compound, method, remark, minimum activation energy for surface diffusion by hopping [eV], exchange diffusion barrier with a surface atom [eV]
isolated Cu adatom on Cu(100) with 0.25 ML of Sb substituted into the surface layer, r²SCAN+rVV10, "not checked against measurements; the adatom is metastable, as it's lower once it enters or rearranges the surface; the added element's arrangement is assumed", 0.414, 0.187